Simulation summary

- amorphous InGaZnO4 of low density (4.75 g/cm³), In atom (bonded to 5 O; 3.78 Å from the defect) at an O vacancy holding one H (charge +1; as H on metal; the missing O was bonded to 2 In and 1 Ga; nearest metals Ga at 1.8 Å, In at 2.3 Å, In at 2.4 Å, Ga at 3.3 Å and Zn at 3.4 Å): HSE06 on r²SCAN geometries (remark: such values missed their lab check, which had only other elements; a learned potential made the glass) quadrupole coupling constant C_Q of ¹¹⁵In 309 MHz
- gaseous WO2S, name: dioxosulfidotungsten: B2GP-PLYP-D3(BJ)//ωB97X-D3(BJ) (remark: not checked against measurements) vertical ionisation energy (VIE) 9.88 eV, adiabatic ionization potential 9.55 eV, vertical EA 3.14 eV, adiabatic electron affinity 3.39 eV, first VDE of the corresponding monoanion 3.94 eV
- Si-site-doped SiGe (F-43m) with 7.3×10²⁰ Tl atoms per cm³ (3.12% of that sublattice), chemically ordered alloy, periodic neutral impurities, r2SCAN lattice of the undoped host, spin-orbit coupling neglected: HSE06 on r²SCAN geometries (remark: not checked against measurements) hole Fermi energy Ev − EF of the undoped host at equal hole density in the rigid-band approximation 0.291 eV, N(EF) of the undoped host with rigid bands at the same hole concentration 4e+21 per eV per cm³
- aluminum vacancy defect on the (112) surface (Al termination) of I4/mmm-structured Al4Ca, bulk-terminated, minimum-surface-energy termination: r²SCAN + transition-state theory with r²SCAN vibrations (remark: this method missed its lab check on pure metals' adatoms; uses lower magnetic states in which it wasn't relaxed) log10 of the defect diffusivity along [-110] in cm²/s at 300 °C -9.4, base-10 logarithm of the surface mass-transport coefficient δD in cm³ s⁻¹ in the [-110] direction at 100 °C, stoichiometric material -33.2, base-10 logarithm of the surface mass-transport coefficient δD in cm³ s⁻¹ in the [-110] direction at 300 °C, stoichiometric material -24.3, base-10 logarithm of the surface mass-transport coefficient δD in cm³ s⁻¹ in the [-110] direction at 400 °C, stoichiometric material -21.9
- tetragonal (P42/nmc) Hf0.5Zr0.5O2 with uncompensated O vacancies on 1.56% of the O sites, polar-phase (111) in-plane lattice, ε∥ = +2%, this phase in its lowest-energy epitaxial orientation, single quasirandom Hf16Zr16O63 supercell: r²SCAN+rVV10 (remark: the tetragonal cell is distorted, and is tetragonal only on average) density 8.147 g/cm3, effective frequency of the polar phonons 222 cm⁻¹
- AlN(10-10) fully covered with Al-NH2 and N-H groups (one NH2 per top Al, one H per top N), C atom (in C2H7AlN; bonded to 3 H and C) of the adsorbed product of the step N-AlEt2* + NH3 → N-AlEt(NH2)* + C2H6 (earlier: AlEt3 monomer binds at N-H and loses Et as C2H6), coverage 1.08 × 10¹⁴ cm⁻²: PBEsol ΔSCF on r²SCAN+rVV10 geometries (remark: its lab check passed, but had no case like this; the product may have lower forms) C 1s binding energy (referenced to the vacuum level of the adsorbate-free surface, calibrated to one measured line) 289.13 eV
- indium arsenide, Sb substituting for As, uncharged: DFT (r2SCAN) (remark: the host's gap nearly or wholly closes in this functional) isotropic on-site force constant of Sb 9.4 eV/Å²
- Ni3Mg2Si Laves phase, structure optimized with r2SCAN: DFT (PBEsol) Sharvin conductance per unit area through the (0001) plane 0.662 ×10¹⁵ S/m², Sharvin conductance per unit area through the (10-10) plane 0.330 ×10¹⁵ S/m², Sharvin conductance per unit area through the (11-20) plane 0.323 ×10¹⁵ S/m², Sharvin conductance per unit area through the (10-11) plane 0.350 ×10¹⁵ S/m²
- reaction CHC* → CH* + C* on Si-terminated ZrSi2(021) (axes c < a < b): rev-vdW-DF2 dTS(C–C) of the breaking bond 2.25 Å, magnitude of the imaginary frequency at the transition state in the rigid-slab approximation 249 cm⁻¹, net Bader charge of the adsorbate at the transition state -3.11 e, ΔE_ZPE‡ for the forward reaction -0.08 eV
- bare TiN (100) substrate, surface Ti atom (bonded to 5 N and H; 0.1 Å below the adsorbate-free surface's top heavy atom) beside intact adsorbed SiHMe3, coverage 0.86 × 10¹⁴ cm⁻²: r²SCAN on r²SCAN+rVV10 geometries ground-state Bader charge of Ti 1.81 e, QTAIM charge of Ti in the presence of the core hole, including the hole's charge 1.43 e
- gas-phase reaction BMe2(NiPr2) → BMe2(NHiPr) + propene: PBE0-D3(BJ) (remark: not checked against measurements) ΔH_rxn at 298 K 56.0 kJ mol⁻¹, reaction entropy at 298 K and 1 bar 201 J/(mol K)
- Ge(OH)F2–OGe(OH)3 + H2O (aqueous Ge–O cleavage, GeO2 cluster model), model with 3 extra explicit waters, reacting associatively in pure water: PBE0-D3(BJ)/SMD//B3LYP-D4 (remark: this method missed its lab check; in ωB97M-V/SMD it lies below a neighboring minimum, so is no barrier from that side) ΔG‡ for H transfer via TS3 measured from the separated reactants at 25 °C 4.0 kJ mol⁻¹, ΔG(isolated reactants → H-transfer TS4) at 25 °C 13.0 kJ mol⁻¹
- silicon, defect pair of a substitutional Al atom and a substitutional In atom, charge -1, spin 1/2, about C3v symmetry, nucleus: Si with 3 Si at 2.34 to 2.35 Å and 1 Al at 2.39 Å, 2.39 Å from the atom with the most spin, mean of 3 alike: hybrid DFT (HSE06) (remark: the isotropic part lacks core polarization) ²⁹Si principal hyperfine coupling constant (smallest in magnitude) -4.79 MHz, middle principal silicon-29 HFC value by magnitude -5.43 MHz, ²⁹Si A-tensor eigenvalue of greatest magnitude -12.0 MHz
- the gas-phase reaction Mg(mmp)2 → Mg(mmp) + mmp, mmp: 1-methoxy-2-methyl-2-propoxo: ωB97M-V//PBE0-D3(BJ) (remark: not checked against measurements) BDE_298 495.7 kJ mol⁻¹, reaction Gibbs free energy at 298 K and 1 bar 431 kJ mol⁻¹, reaction Gibbs free energy at 500 K and 1 bar 385 kJ mol⁻¹, reaction Gibbs free energy at 700 K and 1 bar 338 kJ mol⁻¹
- CH3C(CH2)CH2 adsorbed on Mo(321): rev-vdW-DF2 nearest surface Mo distance from adsorbate C 2.22 Å, r_max(C–C), adsorbate-internal bonds 1.50 Å
- Heusler AlNbNi2, structure optimized with r2SCAN: hybrid DFT (HSE06) (remark: the lattice has imaginary phonons at 295 K in one or more functionals) Sharvin conductance per unit area through the (001) plane 0.516 ×10¹⁵ S/m², Sharvin conductance per unit area through the (110) plane 0.546 ×10¹⁵ S/m², Sharvin conductance per unit area through the (111) plane 0.569 ×10¹⁵ S/m²
- the gas-phase reaction Ru(cymene) + Si(NH2)4 → RuH(NHSi(NH2)3)(cymene), second reactant: a molecular model of an amino group; surface modeled: silicon nitride; cymene: p-cymene: PBE0-D3(BJ)//ωB97X-D3(BJ) (ωB97X-V for some structures) (remark: not checked against measurements; another of the model's groups binds in the highest saddle, which may lie too low) activation enthalpy at 298 K relative to the separated reactants on the singlet surface -94.1 kJ mol⁻¹
- a-InGaZnO (In:Ga:Zn = 1:1:2), Zn atom (bonded to 4 O; 3.11 Å from the defect) at interstitial H (charge +1; as a hydroxyl; nearest metals Zn at 2.2 Å, Zn at 2.5 Å, In at 2.6 Å, In at 2.8 Å and In at 2.8 Å): HSE06 on r²SCAN geometries (remark: such values missed their lab check; a learned potential made the glass) ⁶⁷Zn NQCC (C_Q) 39.3 MHz
- polar orthorhombic (Pca21) ZrO2 with Ca on 3.12% of the cation sites and compensating vacancies on 1.56% of the O sites, (111) film at -1% biaxial strain, one quasi-random Zr31CaO63 cell, uniform polarization reversal with the polar and spacer layers swapping roles: DFT (LDA) (remark: not checked against measurements) ferroelectric switching barrier 41.5 meV per formula unit, E_reversed − E_initial (dopants fixed in place) 25.3 meV per formula unit, spontaneous polarization Ps (half the switched charge along c) 53.2 μC/cm2
- monoclinic HfO2(010) between Pt(111) electrodes, Pt atom (bonded to 9 Pt at 2.71 to 3.12 Å and 1 Hf at 2.80 Å; 0.3 Å outside the electrode's outer plane) in a stack: PBEsol ΔSCF on r²SCAN geometries (remark: atoms' shifts narrowly missed their lab check; one small model of the interface) XPS binding-energy shift of Pt 4f referenced to the average line in the electrode's interior -0.01 eV, platinum 4f binding energy shift excluding final-state screening, measured from the average line inside the electrode -0.34 eV, Pt 4f ΔBE (screening contribution, vs. electrode-interior average) 0.33 eV
- 4H-silicon carbide, Ni at an interstitial site, 4H polytype, charge +1, spin 1/2, about Cs symmetry, nucleus: C with 4 Si at 1.88 to 1.89 Å, 4.74 Å from the atom with the most spin, mean of 2 alike: PBEsol on HSE06 geometries ¹³C isotropic hyperfine parameter a_iso 2.67 MHz, ¹³C anisotropic hyperfine parameter b (A∥ = a + 2b) 3.50 MHz, site spin magnetisation (Voronoi-cell integration) 0.030 electrons
- a single Au adatom on bare α-quartz SiO2(0001), closed by siloxane bridges: transition-state theory on PBEsol (remark: the same calculation in r2SCAN+rVV10 missed its lab check on barriers; the prefactor is assumed, and may be tenfold off; only a scale, as the barrier is under 3 kT) jump rate per path in the next-easiest direction after the easiest at 25 °C 3.5e+12 s⁻¹, jump rate per path in the next-easiest direction after the easiest at 100 °C 4.9e+12 s⁻¹, jump rate per path in the next-easiest direction after the easiest at 250 °C 7.8e+12 s⁻¹, jump rate per path in the next-easiest direction after the easiest at 400 °C 1.1e+13 s⁻¹
- gaseous CH3CO, name: acetyl radical: ωB97M-V//ωB97X-D3(BJ) C 2p character of the vertically ionized orbital 46 %, O 2p character of the vertically ionized orbital 30 %, C 2s character of the vertically ionized orbital 14 %, H 1s character of the vertically ionized orbital 5 %, vacated-MO fraction outside the free atoms' occupied AO shells (vertical ionization) 5 %, RMS radius of the orbital vacated by vertical ionization 1.4 Å
- Sb_B in free-standing monolayer h-BN: rev-vdW-DF2 (remark: such values missed their lab check) transition level ε(0/-1) measured from the VBM 4.60 eV, Fermi-level position of the 0/-1 charge-state transition, with the vacuum level as zero -1.37 eV